Computed values

Task: estimate the GGA-PBEsol result for the (11-20) surface of MgHgSe2 in R3m (10.7 Å film).
Answer: surface energy 0.3 J/m2

Task: estimate the GGA-PBEsol result for the (11-20) rhombohedral TaAl surface in R-3m (8.8 Å film) (remark: doubtful: it includes the strain energy of another functional's geometry).
Answer: surface energy 2.1 J/m2

Q: What does DFT-LDA give for the (110) cubic CsKSiF6 surface in F-43m (6.1 Å film) (remark: doubtful: it includes the strain energy of another functional's geometry)?
A: The surface energy is 0.2 J/m2.

Q: What does GGA-PBEsol give for the (10-11) rhombohedral NiCu4 surface in R-3m (6.5 Å film)?
A: The surface energy is 2.0 J/m2.

Task: estimate the r²SCAN result for the (100) orthorhombic MgCd2S3 surface in Pmn21 (8.2 Å film).
Answer: surface energy 0.5 J/m2

Task: estimate the GGA-PBE result for the (110) surface of AgSe in F-43m (10.3 Å film) (remark: doubtful: it includes the strain energy of another functional's geometry).
Answer: surface energy 0.3 J/m2

Experimentally, the (110) surface of ZnSe (F-43m) has a surface energy of 0.6 J/m² ((110) face, fracture energy, fracture experiments).
Task: estimate the GGA-PBE result for the (110) zinc-blende ZnSe surface in F-43m (12.2 Å film).
Answer: surface energy 0.3 J/m2

Task: estimate the GGA-PBE result for the (110) cubic TaNiSi surface in F-43m (7.9 Å film) (remark: doubtful: it includes the strain energy of another functional's geometry).
Answer: surface energy 1.8 J/m2

Q: What does GGA-PBE give for the (001) tetragonal PdNiGe surface in P4/nmm (18.6 Å film) (remark: doubtful: it includes the strain energy of another functional's geometry)?
A: The surface energy is 1.0 J/m2.

Task: estimate the rev-vdW-DF2 result for the (100) tetragonal Sr2ZrSnO6 surface in P4/mbm (5.8 Å film) (remark: doubtful: it includes the strain energy of another functional's geometry).
Answer: surface energy 1.1 J/m2

Task: estimate the SevenNet-0 (machine-learned potential) result for the (11-20) hexagonal HfMoN2 surface in P-6m2 (3.6 Å film) (remark: doubtful).
Answer: surface energy 1.0 J/m2

Q: What does revPBE give for the (100) surface of Bi2O2S in I4/mmm (7.6 Å film) (remark: doubtful: it includes the strain energy of another functional's geometry)?
A: The surface energy is 0.2 J/m2.

Task: estimate the PBE+D3(BJ) result for the (100) tetragonal AgCu2AuSn2 surface in I4mm (8.2 Å film) (remark: doubtful: it includes the strain energy of another functional's geometry).
Answer: surface energy 1.2 J/m2

Experiment gives SiO2 (amorphous, fused silica) a mean surface energy of 0.3 J/m² (approximate, solid-vapour).
Q: What does PET-OMat-S (machine-learned potential) give for the (110) facet of orthorhombic tridymite (SiO2) in C2221 (13.0 Å film)?
A: The surface energy is 1.8 J/m2.

Task: estimate the PET-MAD-S 1.6 (machine-learned potential) result for the (11-20) surface of SrZn2N2 in P-3m1 (3.6 Å film).
Answer: surface energy 1.1 J/m2

Task: estimate the GGA-PBEsol result for the (10-10) NiAs-type TiS surface (8.5 Å film) (remark: doubtful: it includes the strain energy of another functional's geometry).
Answer: surface energy 1.4 J/m2